Computed values

SnSe2 on BiTeI
functional: HSE06 with a spin-orbit shift
calculated E_g(bottom layer): 0.974 eV
calculated E_g(top layer): 1.452 eV

rhombohedral Li3Bi3NpS8 (space group R-3m)
functional: DFT (r2SCAN)
cohesive energy: 3.69 eV atom⁻¹
D_calc: 5.47 g/cm³

inverse perovskite Sr3SnO, F on the O site (F_{O}), at the allowed chemical potentials that minimize its formation energy
functional: r²SCAN+rVV10 with HSE06 band edges
remark: further charges may be stable
energy of formation for net charge +1 with the electron chemical potential at the VBM: 0.20 eV
energy of formation for net charge 0 with the electron chemical potential at the VBM: 0.36 eV

monoclinic GeVO2 (space group C2/m)
functional: DFT (r2SCAN)
asymptotic Curie temperature: -57 K